hexagonal BN, N-on-B antisite, total magnetic moment 0 μB for q = 0 and 1 μB for q = -1
functional: r2SCAN
remark: the same atoms are lower as another defect; such energies were too low in their lab check
vertical photoionization energy (electron release from charge -1): 2.35 eV
vertical emission energy if radiative (hole capture at charge -1): 2.44 eV

cleavage of the Ge–O bond by HF in water for the Ge(OH)3-OSiH3 cluster model of oxidized SiGe, 4 extra explicit H2O, [etchant] = 1 M, associative alternative to the lowest pathway found
functional: LC-ωPBE-D3(BJ)/SMD//B3LYP-D4
remark: this method missed its lab check
Gibbs energy barrier at 25 °C (largest rise from the reactants or any minimum reached first): 44.4 kJ/mol

4H-SiC (P63mc), F on C's site next to Ge on Si's site, 4H polytype, charge 0, spin 1/2, on the hexagonal site of Si and the quasi-cubic site of C, about C1 symmetry, nucleus: C with 4 Si at 1.83 to 1.89 Å, 1.83 Å from the atom with the most spin
functional: PBEsol on HSE06 geometries
isotropic ¹³C hyperfine coupling a: 24.7 MHz
axial ¹³C hyperfine coupling b (A∥ = a + 2b): 2.01 MHz
net spin on the atom (in its Voronoi cell): 0.032 electrons

gaseous ZrCl3(NC4H8), name: trichloro(pyrrolidino)zirconium
functional: binary-encounter-Bethe (BEB) theory on G0W0 levels//ωB97X-D3(BJ)
remark: not checked against measurements
total electron-impact ionization cross section at 10 eV: 0.0724 Å²
total electron-impact ionization cross section at 12 eV: 0.473 Å²
total electron-impact ionization cross section at 15 eV: 3.90 Å²
total electron-impact ionization cross section at 20 eV: 10.3 Å²
total electron-impact ionization cross section at 30 eV: 19.1 Å²
total electron-impact ionization cross section at 50 eV: 26.1 Å²

SiH2I2 adsorbed on Si-terminated MnP-type RhSi(011) (axes b < a < c) precovered with 12.6 Si per nm², 1.58 nm² cell
functional: r2SCAN+rVV10//rev-vdW-DF2
remark: the same calculation in rev-vdW-DF2 missed its lab check on clean surfaces; an adsorbed state may be short-lived; it may split as it lands; the search may have missed a lower arrangement of the layer; it binds differently on the clean surface
change in adsorption energy from the clean surface (positive if weaker): 0.17 eV

GaInO4Zn (No. 160), Cr-for-Zn substitution, ordered model, q = +2, spin moment 2 μ_B, without phonon-carrier scattering, n_def = 1×10²⁰ cm⁻³
functional: HSE06 (partly with r2SCAN force constants) + T-matrix and Boltzmann transport
remark: the same calculation in r2SCAN missed its lab check on dopants that give free carriers; the defect's scattering is probably a little low; leaves out scattering by the defect's spin or reorientation; the real, disordered material conducts heat much less well
mean phonon-defect scattering rate (0.5 THz): 0.019 ns⁻¹
mean phonon-defect scattering rate (1 THz): 0.44 ns⁻¹
mean phonon-defect scattering rate (1.5 THz): 3.8 ns⁻¹

CaTiO3-based perovskite alloy with 3 Nd on the Ca sublattice and 3 Al on the Ti sublattice per 8 formula units, one quasirandom arrangement, vanishing stress tensor, sp. gr. P1
functional: DD-PBE0 on r2SCAN+rVV10 geometries
remark: not checked against measurements; 4f levels left out
calculated band gap: 3.9 eV

α-cristobalite SiO2(101) surface with 4.9 single silanol groups per nm², band of the C-N stretch of N bonded to C and Mo (mixed with the rock of CH3 bonded to C; skeletal bend at C bonded to three C and N; the lower in wavenumber of 2 such; one mode per cell) at the reacting site after the step O-H* + Mo(NtBu)2(NMe2)2 → O-Mo(NtBu)2(NMe2)* + HNMe2, in-plane cell area of 1.6 nm²
functional: PBEsol
remark: such values missed their lab check in r2SCAN+rVV10; the product may have lower forms
harmonic wavenumber: 1182 cm-1

β-Si3N4(0001) slab terminated by 6.0 OH and 6.0 NH per square nanometer of surface, N atom (in C11H24N3Zr; bonded to H, 2 C and Zr) of reacted ZrCp(NMe2)3 (turned into C11H24N3Zr (with H from the slab, on O)), coverage = 0.67/nm2
functional: PBEsol ΔSCF on r2SCAN+rVV10 geometries
remark: not checked against measurements; the surface is metastable, as it has a lower form; other products may be lower
core-level N 1s binding-energy shift (relative to N bonded to 2 C and Zr in gaseous ZrCp(NMe2)3, a mean over 3 such atoms): 2.15 eV

amorphous oxide of In and Zn in the atomic ratio 1:2, O atom (neighbours Zn at 1.86 Å (which has 4 O), In at 2.04 Å (6 O), In at 2.17 Å (5 O); 2.55 Å from the defect) at interstitial H (charge -1; as H on metal; nearest metals In at 1.9 Å, In at 2.0 Å, Zn at 2.8 Å, In at 2.9 Å and Zn at 3.1 Å)
functional: r2SCAN
remark: such values missed their lab check; a learned potential made the glass; usually not the lowest form at this charge
quadrupole coupling C_Q of ¹⁷O: 4.34 MHz
field-gradient asymmetry η: 0.55

interstitial H near the interface of amorphous HfO2 on monolayer MoS2, 0.4 Å into the monolayer MoS2 from interface 2, bonded to 1 O at charge +1, bonded to 1 Hf at charge -1
functional: HSE06+D3(BJ)
remark: one site in one model
net spin moment (charge state +1): 0.00 μB
length of the H atom's shortest bond, to O (charge state +1): 0.961 Å
intrinsic atomic orbital (IAO) charge of the H atom (charge state +1): 0.36 e

amorphous oxide of In and Ga in the atomic ratio 1:5, Ga atom (neighbours O at 1.81, 1.87, 1.88 and 1.89 Å; nearest metal Ga at 2.95 Å; 4.23 Å from the defect) at an O vacancy holding one H (charge 0; as H on metal; the missing O was bonded to 3 Ga; nearest metals Ga at 1.8 Å, Ga at 2.1 Å, Ga at 2.1 Å, In at 3.2 Å and Ga at 3.4 Å)
functional: LAK on r2SCAN geometries
remark: not checked against measurements; a learned potential made the glass; it may ionize in a larger cell; the isotropic part lacks core polarization; this form is never the stable one in HSE06
isotropic ⁶⁹Ga hyperfine coupling: 88.0 MHz
principal ⁶⁹Ga hyperfine value (smallest in size): 86.0 MHz
principal ⁶⁹Ga hyperfine value (middle in size): 86.0 MHz
principal ⁶⁹Ga hyperfine value (largest in size): 93.0 MHz

Ir(acac)(CO)2 adsorbed on Ir(211) precovered with 7.7 NH per nm², 1.82 nm² cell, acac: acetylacetonate
functional: optB88-vdW//rev-vdW-DF2
remark: the same calculation in rev-vdW-DF2 missed its lab check on clean surfaces; it may split as it lands
adsorption energy (negative if bound): -1.98 eV
change in adsorption energy from the clean surface (positive if weaker): 2.27 eV

the reaction AlH3(N(CH3)3)* → AlH2(N(CH3)3)* + H* on Al/Ni-terminated NiAl(110) precovered with 1.2 iPr-dad per nm², 1.64 nm² cell, iPr-dad: 1,4-diisopropyl-1,4-diazabutadiene
functional: rev-vdW-DF2
remark: this method missed its lab check on clean surfaces' barriers; the clean surface's cell may differ in width
energy of the transition state less that on the clean surface, both relative to the gas: 0.14 eV

gas-phase dissociative ionization e⁻ + BMe(NMe2)2 → B(NMe2)2⁺ + CH3 + 2 e⁻
functional: CCSD(T)//ωB97X-D3(BJ)
remark: not checked against measurements
thermochemical threshold energy at 0 K: 9.20 eV

Cu(100) (clean surface), ordered monolayer of the alcohol C4H10O (R-OH → RO* + ½ H2, R = butyl), Γ = 3.94 molecules nm⁻², 1/cell
functional: r2SCAN+rVV10 on rev-vdW-DF2 geometries
remark: this kind of calculation missed its lab check; such changes were mostly too negative
change in work function on coating: -1.35 eV

the gas-phase silylation Ni(Me-amd)2 + Si2H6 → Ni(Me-amd)(SiH3) + SiH3N(C(CH3)(NCH3))(CH3), Me-amd: N,N'-dimethylacetamidinate
functional: ωB97X-D3(BJ)
activation entropy at 298 K and 1 bar (from separated reactants, triplet path): -174.1 J/(mol K)
zero-point contribution to the activation enthalpy (from separated reactants, triplet path): 3.8 kJ/mol

(111)-oriented bixbyite Y2O3 with a clean surface, reaction Y* + GaCl3(g) → [1 Ga in Y's place]* + YCl3(g) at a top Y atom (originally bonded to 5 O), surface area of 1.94 nm² per cell
functional: ωB97M-V//r2SCAN+rVV10
remark: not checked against measurements
reaction energy of the conversion: 1.71 eV

Rh(111) at zero adsorbate coverage, etch step CF4(g) → CF3 (on 1 Rh) + F (on 3 Rh) (CF4 breaking its C-F bond), surface area of 0.99 nm² per cell
functional: r2SCAN+rVV10
remark: not checked against measurements; r2SCAN+rVV10's magnetism here may be an artefact
activation barrier (from the adsorbed state): 2.03 eV
transition-state energy (relative to the separated reactants): 1.76 eV
reverse barrier: 2.33 eV
overall barrier (largest rise from any state to a later one): 2.03 eV

amorphous indium gallium zinc oxide with an atomic ratio of In:Ga:Zn = 1:1:4, O atom (bonded to 1 Ga and 3 Zn; 3.00 Å from the defect) at an O vacancy holding one H (charge -1; as H on metal; the missing O was bonded to 2 Ga and 2 Zn; nearest metals Zn at 1.3 Å, Ga at 1.9 Å, Ga at 2.4 Å, Zn at 2.5 Å and Zn at 2.9 Å)
functional: HSE06 on r2SCAN geometries
remark: such values missed their lab check; a learned potential made the glass; metals trap two of the electrons, and in HSE06 such forms are almost never as stable as charge +1
quadrupole coupling C_Q of ¹⁷O: -3.30 MHz

monoclinic O2Zr (No. 14), pair made of a Mg-for-Zr substitution and a Sc-for-Zr substitution, most stable geometry for each charge state
functional: HSE06
remark: the pair may not be bound; not checked against measurements
relaxation volume (charge -3, Fermi level at the valence band top): 1.1 Å³
relaxation volume (charge -3, Fermi level at the conduction band bottom): 2.9 Å³
slope of the formation energy with tensile biaxial strain in the (001) plane (charge -3, Fermi level at the valence band top): -126 meV/%
slope of the formation energy with tensile strain under uniaxial stress along [100] (charge -3, Fermi level at the valence band top): -114 meV/%

isolated Nb adatom on Ag(100)
functional: transition-state theory on RPBE with r2SCAN+rVV10's prefactor
remark: the same calculation in r2SCAN+rVV10 missed its lab check on barriers; the prefactor is assumed, and may be tenfold off
rate per path of exchange with a surface atom (25 °C): 3.5e+06 s⁻¹
rate per path of exchange with a surface atom (100 °C): 5.4e+07 s⁻¹
rate per path of exchange with a surface atom (250 °C): 1.2e+09 s⁻¹
rate per path of exchange with a surface atom (400 °C): 6.8e+09 s⁻¹

[CrO3(C2H5NO2)]⁰(aq), tetrahedral, singlet, ligand bound by 1 carboxyl O, protonated at amine N; ligand, in any protonation state: glycinate
functional: B3LYP-D4/C-PCM with no outer waters
bond length from Cr to the ligand's carboxyl O: 1.838 Å
shortest bond length from Cr to oxo: 1.593 Å
longest bond length from Cr to oxo: 1.604 Å

Ge, pair made of C on a lattice site and H at an interstitial site, at the measured lattice, charge 0, spin 1/2, about C3v symmetry, nucleus: H with 1 C at 1.11 Å, part of the defect, 2.17 Å from the atom with the most spin
functional: HSE06
principal ¹H hyperfine value (smallest in size): 12.8 MHz
principal ¹H hyperfine value (middle in size): -42.6 MHz
principal ¹H hyperfine value (largest in size): -42.6 MHz